{"formula": "GaP₃O₉", "sg": "#9", "xc": "G0W0 with the Bethe-Salpeter equation (from r2SCAN)", "theoretical optical gap E_opt from G_0W_0 plus the Bethe-Salpeter equation [eV]": 8.06, "G0W0-BSE energy of the first direct exciton [eV]": 8.09, "theoretical excitonic binding energy entering the optical bandgap [eV]": 0.92}
{"formula": "RhFe₃", "sg": "#123", "xc": "DFT-r2SCAN", "max. atomic moment [μ_B]": 3.15, "magnetization [T]": 2.23, "absolute DOS spin polarization at E_F [%]": 39, "FM stabilisation energy against the most favourable competing order [meV per magnetic atom]": 74, "observed": "Fe0.75Rh0.25 (alloy): saturation moment per atom 2.39 μB (0 K)"}
{"formula": "VOBr", "sg": "#148", "xc": "DFT-PBE", "theoretical direct gap E_g^dir [eV]": 0.21}
{"formula": "PtCs₂N₂", "sg": "#71", "xc": "r2SCAN+rVV10", "D_calc [g/cm3]": 5.86, "energy relative to competing phases [meV per atom]": 207, "crystal binding energy relative to isolated atoms [eV per atom]": 3.54}
{"formula": "AcAlSi2", "sg": "P-3m1", "xc": "DFT-r2SCAN", "shear modulus μ [GPa]": 37, "tensile modulus [GPa]": 95}
{"formula": "ZnTe", "sg": "#181", "xc": "DD-r2SCANH with spin-orbit coupling", "lowest direct band-to-band transition energy minus band gap in DD-r2SCANH [eV]": 0.03}
{"formula": "H₃O₇UP", "sg": "#14", "xc": "PET-OMat, harmonic, on a structure that the potential relaxed and DFT didn't", "wavenumber of the lowest-lying q = 0 optical phonon computed with an ML potential (negative for an unstable mode) [cm-1]": 35, "highest zone-centre mode wavenumber from an ML force field neglecting LO/TO splitting [cm-1]": 3065, "MLIP-predicted frequency of the softest cell-doubling mode (negative for an unstable mode) [cm-1]": 16, "frequency of the most unstable phonon mode with a machine-learned interatomic potential (negative, or 0 if all modes are stable) [cm-1]": 0, "maximum phonon frequency (machine-learning potential) [cm-1]": 3088, "mean phonon frequency ⟨ω⟩ (MLIP) [cm-1]": 707}
{"formula": "CoHf₂", "sg": "#140", "xc": "DFT-PBE", "D_calc [g/cm3]": 12.74, "crystal binding energy relative to isolated atoms [eV per atom]": 6.24, "DOS at the Fermi level [per eV per atom]": 1.09}
{"formula": "Be₂CaAsP", "sg": "#156", "xc": "AFQMC on cohesion (with the RPA's size correction)", "auxiliary-field QMC cohesive energy E_coh [eV per atom]": 3.87, "fraction of the cohesive energy due to electron correlation [%]": 37}
{"formula": "chalcopyrite ZnGeP₂", "sg": "#122", "xc": "HSEsol", "theoretical direct gap E_g^dir [eV]": 1.91, "D_calc [g/cm3]": 4.24, "energy relative to competing phases [meV per atom]": -37, "observed": "smallest direct gap 2.37 eV (chalcopyrite, 298 K), density 4.17 g/cm³ (chalcopyrite)"}
{"formula": "YCuSn", "sg": "P63/mmc", "xc": "DFT-r2SCAN", "shear modulus μ [GPa]": 49, "tensile modulus [GPa]": 122}
{"formula": "Ho₃Na₂F₁₁", "sg": "#1", "xc": "DFT-r2SCAN", "cell volume per atom [Å³/atom]": 13.5}